{"compound": "Sc₄In₃AlN₈", "space_group": "Cm", "method": "WC", "reciprocal of the direction-averaged inverse hole effective mass [mₑ]": 0.502}
{"compound": "ZnCd3Te3Se", "space_group": "R3m", "method": "r²SCAN+D3(BJ)", "reciprocal of the direction-averaged inverse hole effective mass [mₑ]": 0.247, "energy of mixing ΔE_mix (reference states: ZnCd₃Te₄ and ZnCd₃Se₄, both in space group P4̄3m) [meV/atom]": 11.94}
{"compound": "Pb₄SSe₂Te", "space_group": "Cm", "method": "rev-vdW-DF2", "reciprocal of the direction-averaged inverse hole effective mass [mₑ]": 0.198}
{"compound": "HfSSe", "space_group": "P2/m", "system": "sheet, 1 layer", "method": "GLLB-SC", "reciprocal of the direction-averaged inverse hole effective mass [mₑ]": 0.228}
{"compound": "6R-lead(II) iodide", "space_group": "R3̄m", "system": "sheet, 2 layers", "method": "PBE+D3(BJ)", "reciprocal of the direction-averaged inverse hole effective mass [mₑ]": 1.785}
{"compound": "Hf₂Zr₃S₁₀", "space_group": "C2/m", "system": "sheet, 2 layers", "method": "r²SCAN+D3(BJ)", "remark": "doubtful: differences from other cells or methods may come from unequal k-meshes, smearings or other settings", "reciprocal of the direction-averaged inverse hole effective mass [mₑ]": 0.281}
{"compound": "AgHf₂N₃", "space_group": "R3̄m", "method": "DFT (PBE)", "reciprocal of the direction-averaged inverse hole effective mass [mₑ]": 1.796}
{"compound": "Bi₃SbTe₆", "space_group": "Cm", "system": "sheet, 1 layer", "method": "DFT-LDA", "reciprocal of the direction-averaged inverse hole effective mass [mₑ]": 0.445}
{"compound": "In₅GaAl₂P₆Sb₂", "space_group": "Fmm2", "method": "DFT (PBEsol)", "remark": "doubtful", "reciprocal of the direction-averaged inverse hole effective mass [mₑ]": 0.273}
{"compound": "BiSb₃SeSTe₄", "system": "sheet", "method": "TPSS", "reciprocal of the direction-averaged inverse hole effective mass [mₑ]": 0.599, "E_mix (reference: BiSb₃Se₂Te₄ and BiSb₃S₂Te₄ sheets of the same type) [meV/atom]": 1.396}
{"compound": "ScZr2TaO8", "space_group": "I-4", "method": "DFT (PBE)", "reciprocal of the direction-averaged inverse hole effective mass [mₑ]": 1.786}
{"compound": "HfGeSi4N8", "space_group": "Pm", "method": "DFT (PBEsol)", "remark": "doubtful", "reciprocal of the direction-averaged inverse hole effective mass [mₑ]": 3.020}
{"compound": "MoTe₄Br", "space_group": "P1̄", "method": "PBE+D3(BJ)", "remark": "doubtful", "reciprocal of the direction-averaged inverse hole effective mass [mₑ]": 0.581}
{"compound": "Ba₂CaHfZr₂O₉", "space_group": "Amm2", "method": "DFT (PBE)", "remark": "doubtful", "reciprocal of the direction-averaged inverse hole effective mass [mₑ]": 1.341}
{"compound": "Sn2S3Se", "space_group": "C2/m", "system": "sheet, 2 layers", "method": "PBE+D3(BJ)", "reciprocal of the direction-averaged inverse hole effective mass [mₑ]": 0.359}
{"compound": "Mg2CdZn3O6", "space_group": "C2", "method": "r²SCAN+D3(BJ)-ATM", "reciprocal of the direction-averaged inverse hole effective mass [mₑ]": 0.780}